Calculated properties

amorphous Al2O3 with 7.2 OH per nm², HfCl4 adsorbed on a full inhibitor layer of acetic acid (bound by AcOH + OH* → C2H3O2* + H2O; 5.4 per nm²), less one molecule per cell,, 1.11 nm² cell by rev-vdW-DF2//r²SCAN+rVV10 (remark: not checked against measurements; includes a rearrangement of the surface; one patch of a glass that a learned potential made; the reference layer relaxed to a lower form; the slab has a lower form) → adsorption energy of the intact molecule, negative when bound -1.43 eV
amorphous SiO2 surface bearing 4.1 OH groups per nm², trichloro(cyclopentadienyl)hafnium adsorbed on a full inhibitor layer of acetic acid (bound by AcOH + OH* → C2H3O2* + H2O; 3.4 per nm²), A = 1.45 nm² per cell by optB88-vdW//r²SCAN+rVV10 (remark: not checked against measurements; one patch of a glass that a learned potential made; the slab has a lower form) → adsorption energy of the intact molecule, negative when bound -1.05 eV